Calculated properties

With DFT-r2SCAN, we obtain for Ag2InAlTe4 [Pmn21] a total magnetic moment per atom of 0.00 μB per atom. With DFT-r2SCAN, we obtain for monoclinic Li₂CrO₃ [C2/m] a total magnetic moment per atom of 0.00 μB per atom. With DFT-HSE06, we obtain for hexagonal LiNbO₃ [P6₃] a total magnetic moment per atom of 0.00 μB per atom. Calculations on tetragonal Al₄GeSiTe₂ [I4̄] with r2SCAN+rVV10 yield a total magnetic moment per atom of 0.00 μB per atom.